DFT results

At the rev-vdW-DF2 level, an ordered monolayer of the carboxylic acid C13H23F3O2 (R-COOH → RCOO* + ½ H2, R = 12,12,12-trifluorododecyl) on clean Cu(111) (coverage 4.55 molecules nm⁻², 1 per surface cell) (remark: this kind of calculation missed its lab check) shows an adlayer thickness from the outermost atom of the uncoated surface to that of the adsorbates, disregarding hydrogen of 15.9 angstrom.